First-principles data

ordered ZnS₀.₅Se₀.₅ (space group P4̄m2), -1.5% uniaxial strain along [100], other dimensions held
functional: Stillinger-Weber (force field)
remark: without LO-TO splitting
highest Γ-point phonon frequency: 448 cm⁻¹